Simulation summary

When CsHIF in Cm is calculated with r2SCAN+rVV10 shifted to the HSE06 gap, the principal refractive index at 589 nm (axis inclined 41° to c) is 1.68, the index of refraction along b at a wavelength of 589 nm is 1.69 and the n(589 nm) at 41° from the a axis is 1.77.
When La6YMg5 in Cmmm is calculated with r²SCAN, the spectral width of the hyperbolic regime is 0.00 eV and the average imaginary part of the interband relative permittivity (800–2500 nm) is 40.